Simulation summary

r2SCAN gives Bi₃AlO₆ in Cmc2₁, orthorhombic a nearest-neighbour Al–O distance of 1.75 angstrom and a nearest-neighbour Bi–O distance of 2.18 angstrom.
r2SCAN+rVV10 gives MgInAlSe₄ in I4̄, tetragonal a nearest-neighbour Al–Se distance of 2.39 angstrom, a nearest-neighbour Mg–Se distance of 2.57 angstrom and a nearest-neighbour In–Se distance of 2.59 angstrom.
r2SCAN+rVV10 predicts that K₂BiInI₆ in R3, rhombohedral has a nearest-neighbour Bi–I distance of 3.08 angstrom, a nearest-neighbour In–I distance of 3.27 angstrom and a nearest-neighbour K–I distance of 3.49 angstrom.
r2SCAN predicts that AgMg(SO4)2 in P21/c has a nearest-neighbour S–O distance of 1.46 angstrom, a nearest-neighbour Mg–O distance of 2.04 angstrom and a nearest-neighbour Ag–O distance of 2.11 angstrom.
r2SCAN predicts that LuY₃O₆ in C2, monoclinic has a nearest-neighbour Lu–O distance of 2.20 angstrom and a nearest-neighbour Y–O distance of 2.23 angstrom.
r2SCAN+rVV10 gives CuScTe₂ in R3m, rhombohedral a nearest-neighbour Cu–Te distance of 2.54 angstrom and a nearest-neighbour Cu–Sc distance of 2.79 angstrom.
r2SCAN+rVV10 gives Cr₃MoSe₈ in Pm, monoclinic a nearest-neighbour Cr–Se distance of 2.46 angstrom and a nearest-neighbour Mo–Se distance of 2.51 angstrom.
r2SCAN+rVV10 predicts that RuO₄ in C2/c, monoclinic has a nearest-neighbour Ru–O distance of 1.68 angstrom.
r2SCAN predicts that henmilite (Ca₂Cu[B(OH)₄]₂(OH)₄) has a nearest-neighbour H–O distance of 0.96 angstrom, a nearest-neighbour B–O distance of 1.47 angstrom, a nearest-neighbour Cu–O distance of 1.93 angstrom and a nearest-neighbour Ca–O distance of 2.39 angstrom.
r2SCAN predicts that D019 Ti₃Al has a shortest Ti–Ti bond length of 2.81 angstrom and a nearest-neighbour Ti–Al distance of 2.83 angstrom.
r2SCAN gives Ba₃ZnO₄ in R3̄c, rhombohedral a nearest-neighbour Zn–O distance of 1.88 angstrom and a nearest-neighbour Ba–O distance of 2.76 angstrom.
r2SCAN predicts that BaIn₂(P₂O₇)₂ in C2/c, monoclinic has a nearest-neighbour P–O distance of 1.51 angstrom, a nearest-neighbour In–O distance of 2.10 angstrom and a nearest-neighbour Ba–O distance of 2.82 angstrom.
r2SCAN+U gives ZnNiF₄ in Cmmm, orthorhombic a nearest-neighbour Ni–F distance of 2.00 angstrom and a nearest-neighbour Zn–F distance of 2.02 angstrom.
r2SCAN gives YCuW₂O₈ in P2/c, monoclinic a nearest-neighbour W–O distance of 1.79 angstrom, a nearest-neighbour Cu–O distance of 2.03 angstrom and a nearest-neighbour Y–O distance of 2.22 angstrom.
r2SCAN gives Cr2(CN2)3 in R-3c a nearest-neighbour C–N distance of 1.22 angstrom and a nearest-neighbour Cr–N distance of 2.03 angstrom.
r2SCAN predicts that Na₂Cu(NO₃)₄ in P2₁/c, monoclinic has a nearest-neighbour N–O distance of 1.23 angstrom, a nearest-neighbour Cu–O distance of 1.95 angstrom and a nearest-neighbour Na–O distance of 2.36 angstrom.
r2SCAN gives MgZr₄N₅ in I4/m, tetragonal a nearest-neighbour Mg–N distance of 2.25 angstrom and a nearest-neighbour Zr–N distance of 2.26 angstrom.
r2SCAN gives Sc₃Zr₅N₈ in R3̄m, rhombohedral a nearest-neighbour Sc–N distance of 2.27 angstrom and a nearest-neighbour Zr–N distance of 2.28 angstrom.
r2SCAN predicts that Ag2ZnScF7 in Imm2 has a nearest-neighbour Zn–F distance of 1.97 angstrom, a nearest-neighbour Sc–F distance of 2.00 angstrom and a nearest-neighbour Ag–F distance of 2.34 angstrom.
r2SCAN predicts that Rh3Pb2Se2 in R-3m has a nearest-neighbour Rh–Se distance of 2.43 angstrom and a nearest-neighbour Rh–Pb distance of 2.88 angstrom.
r2SCAN predicts that Cu₂CdSiSeS₃ in Cm, monoclinic has a nearest-neighbour Si–S distance of 2.15 angstrom, a nearest-neighbour Si–Se distance of 2.28 angstrom, a nearest-neighbour Cu–S distance of 2.29 angstrom and a nearest-neighbour Cd–S distance of 2.55 angstrom.
r2SCAN predicts that CsAlSiO4 in Pna21 has a nearest-neighbour Si–O distance of 1.61 angstrom, a nearest-neighbour Al–O distance of 1.73 angstrom and a nearest-neighbour Cs–O distance of 3.11 angstrom.
r2SCAN+rVV10 gives BaCl₂ in P6̄2m, hexagonal a nearest-neighbour Ba–Cl distance of 3.04 angstrom.
r2SCAN predicts that Bi₂Cu₂O₂SeS in P4mm, tetragonal has a nearest-neighbour Bi–O distance of 2.30 angstrom, a nearest-neighbour Cu–S distance of 2.35 angstrom and a nearest-neighbour Cu–Se distance of 2.55 angstrom.
r2SCAN gives Y₂CF₂ in P3̄m1, trigonal a nearest-neighbour Y–F distance of 2.38 angstrom and a nearest-neighbour Y–C distance of 2.51 angstrom.
r2SCAN predicts that Ti₂AlC in R3m, rhombohedral has a nearest-neighbour Ti–C distance of 2.09 angstrom and a nearest-neighbour Ti–Al distance of 2.89 angstrom.
r2SCAN gives La3GaO6 in Cmc21 a nearest-neighbour Ga–O distance of 1.85 angstrom and a nearest-neighbour La–O distance of 2.34 angstrom.
r2SCAN+U predicts that NiVF₆ in P1̄, triclinic has a nearest-neighbour V–F distance of 1.84 angstrom and a nearest-neighbour Ni–F distance of 1.98 angstrom.
r2SCAN gives Ba₃In₂(PO₄)₄ in P2₁/c, monoclinic a nearest-neighbour P–O distance of 1.52 angstrom, a nearest-neighbour In–O distance of 2.13 angstrom and a nearest-neighbour Ba–O distance of 2.63 angstrom.
r2SCAN predicts that SrAu2O2 in I41/amd has a nearest-neighbour Au–O distance of 2.04 angstrom and a nearest-neighbour Sr–O distance of 2.44 angstrom.
r2SCAN predicts that TiO2-II in Pbcn has a nearest-neighbour Ti–O distance of 1.87 angstrom.
r2SCAN predicts that YCu₃S₃ in R3̄, rhombohedral has a nearest-neighbour Cu–S distance of 2.31 angstrom and a nearest-neighbour Y–S distance of 2.74 angstrom.